Calculated properties

| crystal | theory | remark | density [g/cm³] | Young's modulus [GPa] | mean coordination of the cations | mean bond length [Å] | formation energy [eV/atom] |
|---|---|---|---|---|---|---|---|
| amorphous 33.1Al2O3–27.1B2O3–30.5SiO2–9.3K2O (mol%) | r2SCAN+rVV10 | a learned potential made the glass | 2.383 | 56.1 | 4.23 | 1.898 | -2.88 |
| amorphous 94.2HfO2–5.8Al2O3 (mol%) | r2SCAN+rVV10 | a learned potential made the glass | 8.894 | 141 | 6.18 | 2.079 | -3.67 |